Q: What does r²SCAN+U give for Sr3CaMn2W2O12 in P1, No. 1?
A: The bulk elastic modulus is 140 GPa.

Q: What does DFT-r2SCAN give for marcasite FeTe2 in Pnnm?
A: The bulk elastic modulus is 97 GPa.

Q: What does r²SCAN+U give for Li2CrO3 in Fddd, No. 70?
A: The bulk elastic modulus is 128 GPa.

Task: estimate the r²SCAN+rVV10 result for CrPoI in F-43m, No. 216.
Answer: bulk elastic modulus 27 GPa

Task: estimate the r²SCAN+rVV10 result for W7Se10S12 in P1, No. 1.
Answer: bulk elastic modulus 31 GPa

Task: estimate the DFT-r2SCAN result for Sc2MnB2 in P4/mbm, No. 127.
Answer: bulk elastic modulus 117 GPa

Task: estimate the DFT-r2SCAN result for CeReRuB6 in Imm2, No. 44.
Answer: bulk elastic modulus 264 GPa

Task: estimate the r²SCAN+U+rVV10 result for Mn3Si6O16 in P-1, No. 2.
Answer: bulk elastic modulus 67 GPa

Task: estimate the r²SCAN+U result for SrFe4V2O12 in R-3, No. 148.
Answer: bulk elastic modulus 135 GPa

Task: estimate the DFT-r2SCAN result for TiH in Fm-3m, No. 225.
Answer: bulk elastic modulus 148 GPa

Task: estimate the r²SCAN+U result for KFe5O8 in P4332, No. 212.
Answer: bulk elastic modulus 176 GPa

Task: estimate the DFT-r2SCAN result for BaGe2As2 in P42mc, No. 105.
Answer: bulk elastic modulus 49 GPa

Q: What does DFT-r2SCAN give for NaSrVO4 in Cmcm, No. 63?
A: The bulk elastic modulus is 69 GPa.

Task: estimate the DFT-PBEsol result for Mn2MoGe in Fm-3m, No. 225.
Answer: bulk elastic modulus 268 GPa

Task: estimate the DFT-r2SCAN result for PbGeF6 in R-3, No. 148.
Answer: bulk elastic modulus 18 GPa

Q: What does DFT-r2SCAN give for Bi6RuO12 in P-1?
A: The bulk elastic modulus is 81 GPa.